Relaxed structures from a DFT study of O on As's site at the Al core of the 30° Shockley partial in AlAs (F-43m)

They can include metastable forms and reference structures, such as a clean host or a free molecule. Learned potentials proposed many of the starting structures, and made any amorphous part.

The defect in the perfect supercell (Al288As287O, net moment 1 μB), relaxed in r2SCAN:
576
Lattice="20.8685 -19.675 0 20.8685 19.675 0 0 0 16.0646" pbc="T T T"
As 23.186 -13.939 -0.002
As 11.595 -10.662 0
As 18.551 -10.663 -0.001
As 25.515 -10.652 -0.001
Al 13.914 -9.84 0
Al 20.869 -9.84 0
As 13.914 -7.38 0
As 20.872 -7.379 0.002
As 27.846 -7.367 -0.001
Al 9.276 -6.559 -0.001
Al 16.233 -6.558 0.001
Al 23.192 -6.558 0.003
As 9.273 -4.098 -0.001
As 16.232 -4.098 0.002
As 23.196 -4.099 0.005
Al 11.592 -3.276 0
Al 18.552 -3.277 0.003
Al 25.517 -3.279 0.009
As 11.591 -0.815 0
As 18.549 -0.817 0.003
As 25.508 -0.82 0.012
Al 13.91 0.006 0.001
Al 20.869 0 0.006
Al 27.827 -0.003 0.017
As 6.955 2.467 -0.002
As 13.91 2.468 -0.001
As 20.869 2.46 0.003
As 27.826 2.456 0.011
Al 16.228 3.29 0
Al 23.188 3.278 0.006
Al 30.147 3.267 0.009
As 23.188 5.738 0.001
As 30.146 5.729 0.004
Al 25.508 6.556 0.004
Al 32.464 6.552 0.002
As 25.508 9.016 -0.002
Al 27.827 9.834 0
As 30.117 -4.082 0.053
Al 32.419 -3.25 0.077
As 32.438 -0.802 0.052
Al 19.703 -16.4 2.006
As 19.709 -13.94 2.007
As 26.664 -13.934 2.007
Al 15.073 -13.123 2.006
Al 22.027 -13.117 2.007
As 15.074 -10.662 2.007
As 22.031 -10.658 2.008
As 28.986 -10.65 2.007
Al 10.437 -9.84 2.009
Al 17.392 -9.84 2.008
Al 24.351 -9.836 2.007
Al 31.302 -9.82 2.006
As 10.436 -7.38 2.007
As 17.393 -7.379 2.009
As 24.355 -7.377 2.01
As 31.303 -7.364 2.006
Al 12.755 -6.558 2.008
Al 19.712 -6.558 2.01
Al 26.675 -6.555 2.01
Al 33.616 -6.529 1.979
As 5.791 -4.1 2.003
As 12.753 -4.097 2.009
As 19.713 -4.098 2.012
As 26.653 -4.097 2.031
Al 8.111 -3.277 2.006
Al 15.073 -3.276 2.01
Al 22.033 -3.28 2.015
Al 35.911 -3.285 1.978
As 1.141 -0.823 1.998
As 8.112 -0.816 2.006
As 15.07 -0.816 2.009
As 22.029 -0.82 2.015
As 28.973 -0.812 2.037
As 35.928 -0.826 2.006
Al 3.464 -0.003 2.002
Al 10.431 0.007 2.006
Al 17.39 0.005 2.011
Al 24.349 -0.002 2.021
Al 38.243 -0.006 2.005
As 3.471 2.457 2.004
As 10.432 2.469 2.005
As 17.389 2.466 2.007
As 24.348 2.458 2.016
As 31.297 2.469 2.03
As 38.253 2.454 2.006
Al 5.791 3.281 2.006
Al 12.75 3.294 2.004
Al 19.71 3.281 2.01
Al 26.668 3.277 2.02
Al 33.622 3.268 2.009
As 19.709 5.74 2.004
As 26.667 5.736 2.013
As 33.624 5.729 2.008
As 12.749 5.758 1.999
Al 8.114 6.566 2.007
Al 15.06 6.601 1.985
Al 22.029 6.557 2.008
Al 28.988 6.552 2.013
As 22.029 9.017 2.001
As 28.987 9.013 2.009
As 15.048 9.075 1.959
Al 17.381 9.848 1.988
Al 24.348 9.836 2.006
As 17.379 12.305 1.982
As 24.346 12.296 2.001
Al 19.697 13.121 1.988
Al 26.665 13.114 2.005
As 19.648 15.579 1.958
Al 21.985 16.393 1.983
As 33.596 -4.082 2.057
Al 28.965 -3.268 2.055
Al 31.285 0.013 2.055
As 20.865 -17.217 4.014
Al 23.183 -16.396 4.014
As 16.232 -13.939 4.016
As 23.186 -13.937 4.016
Al 18.55 -13.118 4.015
Al 25.505 -13.115 4.016
As 11.597 -10.661 4.017
As 18.552 -10.658 4.016
As 25.507 -10.656 4.017
Al 13.915 -9.839 4.016
Al 20.871 -9.837 4.016
Al 27.825 -9.835 4.017
As 13.915 -7.378 4.016
As 20.873 -7.377 4.018
As 27.826 -7.376 4.02
Al 9.275 -6.559 4.015
Al 16.234 -6.557 4.018
Al 23.193 -6.559 4.02
Al 30.143 -6.553 4.02
As 9.271 -4.098 4.014
As 16.235 -4.096 4.019
As 23.185 -4.099 4.029
As 37.087 -4.098 3.983
Al 4.621 -3.28 4.005
Al 11.591 -3.277 4.016
Al 18.555 -3.276 4.022
Al 25.501 -3.278 4.04
As 4.628 -0.82 4.01
As 11.59 -0.816 4.015
As 18.55 -0.816 4.021
As 25.503 -0.819 4.035
As 39.411 -0.822 4.009
Al 6.948 0 4.013
Al 13.909 0.007 4.015
Al 20.872 0 4.024
Al 27.819 0.004 4.045
Al 34.777 -0.002 4.019
Al 41.729 -0.001 4.011
As 6.951 2.461 4.014
As 13.908 2.469 4.012
As 20.87 2.459 4.019
As 27.824 2.461 4.034
As 34.78 2.456 4.019
Al 9.27 3.283 4.014
Al 16.225 3.296 4.008
Al 23.19 3.277 4.025
Al 30.142 3.283 4.039
Al 37.098 3.277 4.016
As 9.272 5.743 4.014
As 23.189 5.737 4.018
As 30.145 5.741 4.028
As 16.221 5.76 3.995
Al 11.59 6.567 4.012
Al 18.546 6.563 4.007
Al 25.509 6.555 4.022
Al 32.466 6.553 4.019
As 11.592 9.025 4.01
As 18.544 9.022 3.996
As 25.508 9.015 4.015
Al 20.864 9.84 4.004
Al 27.828 9.831 4.019
Al 13.909 9.851 3.996
As 13.907 12.308 3.984
As 20.862 12.3 3.995
As 27.826 12.293 4.014
Al 16.227 13.12 3.994
Al 23.182 13.118 4.005
As 23.164 15.577 3.992
Al 18.536 16.394 3.995
As 30.135 -4.095 4.051
Al 32.447 -3.269 4.065
As 32.456 -0.814 4.051
Al 19.707 -16.396 6.023
As 19.709 -13.937 6.024
As 26.664 -13.935 6.024
Al 15.074 -13.118 6.025
Al 22.028 -13.116 6.024
As 15.075 -10.658 6.025
As 22.03 -10.656 6.025
As 28.984 -10.655 6.024
Al 10.437 -9.842 6.026
Al 17.394 -9.837 6.025
Al 24.349 -9.836 6.026
As 10.435 -7.381 6.024
As 17.395 -7.377 6.026
As 24.351 -7.377 6.029
As 31.304 -7.376 6.023
Al 12.754 -6.559 6.024
Al 19.715 -6.556 6.028
Al 26.67 -6.558 6.032
Al 33.621 -6.556 6.002
As 5.784 -4.099 6.016
As 12.752 -4.097 6.024
As 19.716 -4.096 6.034
As 26.668 -4.099 6.047
Al 8.106 -3.279 6.021
Al 15.071 -3.275 6.026
Al 22.038 -3.279 6.044
Al 35.938 -3.28 6.001
As 1.154 -0.82 6.018
As 8.108 -0.819 6.022
As 15.068 -0.814 6.025
As 22.031 -0.819 6.036
As 35.94 -0.822 6.023
Al 3.472 0 6.021
Al 10.428 0.002 6.023
Al 17.387 0.009 6.025
Al 24.351 -0.002 6.045
Al 38.257 -0.002 6.019
As 3.475 2.459 6.022
As 10.429 2.462 6.023
As 17.384 2.471 6.02
As 24.349 2.458 6.037
As 31.305 2.457 6.046
As 38.258 2.458 6.023
Al 5.793 3.28 6.023
Al 12.748 3.284 6.022
Al 19.707 3.281 6.024
Al 26.669 3.275 6.044
Al 33.624 3.275 6.031
As 12.749 5.744 6.02
As 19.706 5.741 6.016
As 26.668 5.735 6.034
As 33.624 5.735 6.028
Al 28.989 6.548 6.042
Al 8.114 6.561 6.023
Al 15.069 6.564 6.013
Al 22.026 6.559 6.022
As 15.07 9.021 6.003
As 22.025 9.02 6.014
As 28.987 9.01 6.031
Al 10.434 9.84 6.02
Al 17.39 9.837 6.007
Al 24.345 9.838 6.02
As 17.393 12.295 5.997
As 24.344 12.298 6.014
Al 19.71 13.117 6.007
Al 26.663 13.116 6.019
As 19.706 15.575 6.002
Al 22.023 16.395 6.011
As 33.622 -4.099 6.058
Al 28.984 -3.279 6.062
As 28.986 -0.821 6.05
Al 31.303 -0.001 6.062
As 20.867 -17.216 8.031
Al 23.185 -16.395 8.031
As 16.233 -13.939 8.033
As 23.187 -13.936 8.033
Al 18.551 -13.117 8.033
Al 25.506 -13.115 8.033
As 11.595 -10.664 8.035
As 18.553 -10.657 8.034
As 25.508 -10.655 8.034
Al 13.914 -9.841 8.034
Al 20.873 -9.836 8.035
Al 27.827 -9.835 8.033
As 13.914 -7.38 8.033
As 20.876 -7.375 8.037
As 27.832 -7.376 8.038
Al 9.274 -6.559 8.031
Al 16.233 -6.558 8.034
Al 23.196 -6.556 8.041
Al 30.153 -6.561 8.039
As 9.269 -4.098 8.03
As 16.231 -4.097 8.035
As 37.112 -4.106 7.994
Al 4.629 -3.279 8.029
Al 11.589 -3.277 8.032
Al 18.55 -3.275 8.038
As 4.63 -0.82 8.031
As 11.589 -0.816 8.032
As 18.547 -0.814 8.035
As 39.416 -0.822 8.026
Al -0.004 0 8.028
Al 6.949 0.001 8.032
Al 13.908 0.006 8.033
Al 20.867 0.002 8.04
Al 34.788 -0.008 8.038
As 6.952 2.461 8.032
As 13.907 2.466 8.033
As 20.866 2.462 8.035
As 34.783 2.452 8.037
Al 9.271 3.282 8.032
Al 16.226 3.288 8.032
Al 23.186 3.28 8.04
Al 37.1 3.276 8.033
As 9.273 5.741 8.031
As 16.225 5.749 8.028
As 23.185 5.74 8.032
Al 32.464 6.549 8.039
Al 11.591 6.562 8.029
Al 18.548 6.558 8.025
Al 25.505 6.558 8.037
As 11.594 9.021 8.027
As 18.55 9.015 8.016
As 25.505 9.018 8.03
Al 13.915 9.834 8.015
Al 20.868 9.837 8.023
Al 27.825 9.836 8.034
As 13.923 12.288 7.995
As 20.871 12.297 8.015
As 27.823 12.296 8.03
Al 16.239 13.111 8.005
Al 23.188 13.117 8.023
As 23.176 15.577 8.026
Al 18.555 16.394 8.014
As 23.212 -4.096 8.052
As 30.156 -4.103 8.065
Al 25.54 -3.281 8.072
Al 32.469 -3.284 8.074
As 25.517 -0.822 8.055
As 32.471 -0.83 8.065
Al 27.84 -0.011 8.066
As 27.832 2.449 8.054
Al 30.158 3.247 8.071
As 30.151 5.714 8.05
Al 19.706 -16.399 10.039
As 19.71 -13.938 10.041
As 26.665 -13.933 10.041
Al 15.072 -13.127 10.043
Al 22.029 -13.116 10.041
As 15.073 -10.665 10.042
As 22.034 -10.655 10.043
As 28.988 -10.652 10.04
Al 10.435 -9.841 10.041
Al 17.392 -9.841 10.042
Al 24.355 -9.833 10.044
Al 31.306 -9.827 10.034
As 10.434 -7.38 10.04
As 17.393 -7.379 10.042
As 24.361 -7.373 10.047
As 31.316 -7.371 10.043
Al 12.753 -6.559 10.04
Al 19.712 -6.557 10.044
Al 33.647 -6.569 10.002
As 5.79 -4.098 10.038
As 12.75 -4.098 10.04
As 19.713 -4.097 10.045
Al 8.11 -3.278 10.039
Al 15.069 -3.276 10.042
Al 35.959 -3.299 10.001
As 1.148 -0.821 10.04
As 8.111 -0.817 10.04
As 15.068 -0.816 10.042
As 22.029 -0.819 10.048
As 35.939 -0.835 10.043
Al 3.469 -0.001 10.04
Al 10.43 0.005 10.041
Al 17.387 0.006 10.043
Al 38.251 -0.007 10.033
As 3.473 2.459 10.041
As 10.431 2.466 10.042
As 17.386 2.466 10.041
As 24.346 2.459 10.048
As 38.257 2.453 10.04
Al 5.792 3.282 10.041
Al 12.749 3.289 10.041
Al 19.707 3.282 10.042
Al 33.622 3.26 10.05
As 19.707 5.741 10.037
As 26.666 5.736 10.046
As 33.622 5.723 10.046
As 12.75 5.751 10.042
Al 8.115 6.565 10.04
Al 15.068 6.573 10.038
Al 22.026 6.559 10.04
Al 28.987 6.551 10.048
As 15.068 9.036 10.036
As 22.027 9.018 10.033
As 28.985 9.012 10.042
Al 17.394 9.832 10.025
Al 24.346 9.838 10.038
As 17.406 12.286 10.005
As 24.345 12.298 10.034
Al 19.716 13.115 10.024
Al 26.664 13.117 10.038
As 19.692 15.573 10.034
Al 22.014 16.394 10.036
Al 26.683 -6.552 10.051
As 26.732 -4.095 10.082
As 33.649 -4.118 10.065
Al 22.034 -3.279 10.051
Al 29.079 -3.289 10.119
As 29.006 -0.835 10.079
Al 31.344 -0.087 10.119
Al 24.349 0 10.055
As 31.321 2.395 10.081
Al 26.666 3.276 10.054
As 20.859 -17.222 12.049
Al 23.18 -16.397 12.049
As 23.188 -13.936 12.05
Al 18.547 -13.125 12.05
As 11.595 -10.663 12.049
As 18.551 -10.663 12.05
Al 13.913 -9.841 12.049
As 13.913 -7.38 12.048
Al 9.275 -6.559 12.048
Al 16.232 -6.558 12.05
As 9.271 -4.098 12.047
As 16.231 -4.098 12.05
As 37.073 -4.118 12.025
Al 4.628 -3.278 12.047
Al 11.591 -3.277 12.049
As 4.631 -0.818 12.047
As 11.59 -0.816 12.049
As 39.397 -0.832 12.046
Al 6.951 0.005 12.048
Al 13.909 0.006 12.05
Al 41.719 -0.006 12.049
As 6.954 2.466 12.049
As 13.909 2.467 12.049
Al 9.273 3.29 12.05
Al 16.227 3.29 12.049
As 23.187 5.739 12.049
As 9.277 5.753 12.049
As 16.227 5.751 12.047
Al 18.549 6.561 12.045
As 11.597 9.044 12.047
As 18.55 9.02 12.039
As 25.506 9.017 12.046
Al 20.869 9.838 12.041
Al 27.826 9.835 12.049
Al 13.909 9.866 12.047
As 13.922 12.33 12.026
As 20.868 12.297 12.037
As 27.824 12.295 12.046
Al 16.248 13.105 12.002
Al 23.186 13.117 12.043
As 23.175 15.577 12.045
Al 18.523 16.389 12.046
As 16.23 -13.952 12.051
Al 25.508 -13.111 12.05
As 25.517 -10.651 12.052
Al 20.87 -9.839 12.05
Al 27.838 -9.826 12.052
As 20.873 -7.378 12.051
As 27.844 -7.368 12.056
Al 23.194 -6.558 12.053
Al 30.163 -6.544 12.062
As 23.199 -4.098 12.056
As 30.311 -4.099 12.14
Al 18.551 -3.277 12.052
Al 25.523 -3.281 12.064
As 32.518 -0.978 12.14
As 18.548 -0.816 12.052
As 25.511 -0.821 12.062
Al 20.868 0.001 12.055
Al 27.831 -0.005 12.072
Al 34.775 -0.024 12.061
As 34.779 2.437 12.055
As 20.867 2.461 12.051
As 27.827 2.454 12.061
Al 23.186 3.28 12.055
Al 30.151 3.262 12.063
Al 37.094 3.261 12.051
As 30.147 5.725 12.054
Al 11.593 6.579 12.05
Al 25.506 6.557 12.052
Al 32.463 6.55 12.052
Al 32.755 -3.486 12.271
O 33.964 -4.34 13.472
Al 33.708 -6.177 13.907
Al 35.611 -3.487 13.906
As 31.42 -7.231 14.05
As 35.842 -0.979 14.049
Al 38.18 -0.088 14.05
As 15.069 9.044 14.047
Al 17.393 9.848 14.044
As 17.383 12.303 14.037
Al 19.702 13.112 14.043
As 19.686 15.571 14.046
Al 19.678 -16.43 14.055
As 19.697 -13.962 14.056
As 26.682 -13.914 14.056
Al 15.071 -13.124 14.057
Al 22.018 -13.128 14.056
As 15.073 -10.663 14.057
As 22.027 -10.665 14.057
As 29.032 -10.6 14.056
Al 10.436 -9.841 14.057
Al 17.391 -9.84 14.057
Al 24.348 -9.839 14.058
Al 31.358 -9.733 14.051
As 10.435 -7.38 14.056
As 17.392 -7.38 14.057
As 24.354 -7.378 14.06
Al 12.754 -6.558 14.056
Al 19.712 -6.558 14.059
Al 26.674 -6.556 14.061
As 5.791 -4.098 14.054
As 12.752 -4.098 14.056
As 19.713 -4.098 14.06
As 26.689 -4.097 14.067
Al 8.111 -3.277 14.055
Al 15.071 -3.276 14.058
Al 22.034 -3.279 14.063
Al 29.017 -3.285 14.079
As 1.15 -0.821 14.053
As 8.112 -0.816 14.056
As 15.069 -0.816 14.058
As 22.029 -0.819 14.063
As 28.991 -0.826 14.076
Al 3.471 0.004 14.055
Al 10.431 0.006 14.057
Al 17.389 0.005 14.059
Al 24.348 -0.001 14.067
Al 31.318 -0.031 14.079
As 31.308 2.434 14.066
As 38.222 2.394 14.055
As 3.479 2.466 14.056
As 10.432 2.468 14.056
As 17.387 2.466 14.057
As 24.347 2.459 14.063
Al 5.8 3.295 14.056
Al 12.75 3.291 14.056
Al 19.708 3.281 14.059
Al 26.667 3.277 14.066
Al 33.621 3.266 14.06
As 19.709 5.74 14.054
As 26.666 5.736 14.06
As 33.622 5.728 14.059
As 12.752 5.753 14.055
Al 8.135 6.601 14.056
Al 15.067 6.579 14.054
Al 22.028 6.559 14.056
Al 28.987 6.551 14.061
As 22.028 9.018 14.051
As 28.986 9.012 14.057
Al 24.347 9.837 14.054
As 24.346 12.296 14.051
Al 26.665 13.116 14.054
Al 22.009 16.395 14.052
As 36.945 -4.1 15.954
Al 13.887 9.942 16.008
As 13.862 12.443 15.955
Al 16.213 13.13 16.045
Al 18.444 16.385 16.007
As 20.855 -17.226 16.061
Al 23.177 -16.399 16.061
As 16.229 -13.95 16.063
Al 18.546 -13.125 16.063
Al 25.507 -13.112 16.062
Al 27.835 -9.824 16.061
Al 30.165 -6.531 16.058
Al 4.628 -3.279 16.061
As 4.631 -0.818 16.061
As 39.384 -0.836 16.054
Al 6.951 0.005 16.063
Al 34.762 -0.031 16.058
Al 41.711 -0.012 16.055
As 34.777 2.434 16.062
Al 9.274 3.294 16.062
Al 37.09 3.262 16.06
As 9.279 5.758 16.062
As 16.228 5.753 16.059
Al 11.595 6.589 16.057
Al 18.55 6.564 16.06
As 18.549 9.022 16.053
As 11.597 9.057 16.056
Al 20.868 9.838 16.058
As 20.865 12.297 16.052
As 27.826 12.295 16.062
Al 23.184 13.116 16.057
As 23.175 15.575 16.056
